{"compound": "titanium nitride Ti35N36", "space_group": "No. 156", "method": "DFT (PBEsol)", "volume [Å³ per atom]": 9}
{"compound": "actinium beryllium nitride Ac3BeN3", "space_group": "No. 123", "method": "DFT (r2SCAN)", "bulk modulus [GPa]": 103}
{"compound": "Rb2BeSiTe2Se2", "space_group": "No. 15", "method": "DFT (PBEsol)", "net magnetic moment [μB per atom]": 0.0}
{"compound": "radium magnesium silicide RaMgSi", "space_group": "No. 129", "method": "DFT (r2SCAN)", "shear modulus [GPa]": 23, "Young's modulus [GPa]": 56}
{"compound": "Ag3SbTe4 (110)", "space_group": "No. 12", "method": "r2SCAN+rVV10", "work function [eV]": 5.0}
{"compound": "AlSF", "space_group": "No. 131", "method": "DFT (PBEsol)", "bulk modulus [GPa]": 118}
{"compound": "vanadium ruthenium telluride V2Ru3Te", "space_group": "No. 139", "method": "DFT (r2SCAN)", "bulk modulus [GPa]": 54}
{"compound": "NaHf2V2Ge2O", "space_group": "P4/nmm", "method": "DFT (r2SCAN)", "volume [Å³ per atom]": 16}